Computed values

[SCAN+rVV10] TiLi₂F₆ (No. 162): hole effective mass (harmonic mean over directions) = 2.181 m₀
[HSE06] Ta₂TiSb (No. 131): softest optical mode frequency at q = 0 (negative if unstable) = 23.94 cm^-1
[HSE06] ZnNb₅ (No. 65): density of states within about 0.4 eV of the Fermi energy = 0.817 states/eV per atom, Γ-point frequency of the computational cell's topmost phonon branch = 236.4 cm^-1
[PBEsol] PtBr₂ (No. 14): static dielectric constant ε_0 = 8.3
[r2SCAN] V₆C₃N₂ (No. 12), same cell size and shape as Ti₆C₃N₂: density of states within about 0.4 eV of the Fermi energy = 0.693 states/eV per atom
[r²SCANh] Al₂In₄PSb₅ (No. 156), +1.5% (0001) biaxial strain: theoretical smallest valence-to-conduction band gap at the same k-point = 0.182 eV
[SCAN] AuScSe₂ (No. 166): average volume per atom = 26.0 A^3/atom
[vdW-DF] AlWMo (No. 42): density of states within about 0.2 eV of the Fermi energy = 0.767 states/eV per atom
[r2SCAN] ScAlTa2O8 (Cmmm): average volume per atom = 11.1 A^3/atom
[PBEsol] Cs2NaIrCl6 (Fm-3m), +1.6% uniaxial strain along [110], other dimensions held: softest optical mode frequency at q = 0 (negative if unstable) = 40.07 cm^-1, average high-frequency dielectric constant = 3.308, long-wavelength index of refraction (isotropic average) = 1.819
[PBEsol] In₃Ag₂LiO₆ (No. 12): theoretical energy band gap = 0.76 eV
[PBEsol] AgRbH₂Br₄ (No. 23): bulk elastic modulus = 12 GPa
[r2SCAN] Bi₂LaO₄Br (No. 123), uniaxially strained by +0.8% along [100]: average volume per atom = 18.6 A^3/atom
[r2SCAN] WNb₂CN₂ (No. 38): theoretical energy band gap = 0.00 eV
[HSE06+D3(BJ)] TiF (No. 166), at a pressure of 6 GPa: theoretical energy band gap = 0.00 eV
[HSE06] Ga₃NAs₂ (No. 156): density of states within about 0.2 eV of the Fermi energy = 0.062 states/eV per atom
[r²SCAN+SOC] GdSeF (No. 129), same cell size and shape as GdSF: largest on-site spin moment = 6.737 μ_B, maximum absolute m_orb over all atomic sites = 0.001 μ_B
[r2SCAN] Nb₂VCN₂ (No. 139): average volume per atom = 10.4 A^3/atom
[HSE06] ZnCuAuAg (No. 47), same cell size and shape as RhAuCuZn: density of states within about 0.2 eV of the Fermi energy = 0.239 states/eV per atom, average Fermi velocity = 10.87 10⁵ m/s
[r²SCAN-L] 2H-SiC (No. 186), +0.8% (11-20) biaxial strain: strain energy per atom = 2.117 meV atom⁻¹, mean in-plane stress (negative in compression) = 4.396 GPa
[HSE06] TlBaSb (No. 36): theoretical energy band gap = 1.11 eV
[PBEsol] Al₃Cu₂Pt (No. 65): density of states within about 0.2 eV of the Fermi energy = 0.253 states/eV per atom, Voigt–Reuss–Hill shear modulus = 54.67 GPa, VRH-averaged elastic modulus E = 146.8 GPa, polarization-averaged intraband plasma energy = 6.551 eV, direction-averaged ρλ = 11.92 10⁻¹⁶ Ω m², Poisson's ratio (Voigt–Reuss–Hill average) = 0.343
[DD-RSH-CAM] LaTaO4 (Cmc21): theoretical smallest valence-to-conduction band gap at the same k-point = 6.389 eV
[PBEsol] AlSbO₄ (No. 152): theoretical energy band gap = 2.76 eV